DFT results

Compound & Symmetry & Method & ΔH$_{mix}$ relative to MgCd$_{2}$S$_{3}$ (Imm2) and MgCd$_{2}$Te$_{3}$ (Imm2) [meV atom⁻¹] \\
\hline
MgCd$_{2}$Te$_{2}$S & Imm2 & r²SCAN & 9.612 \\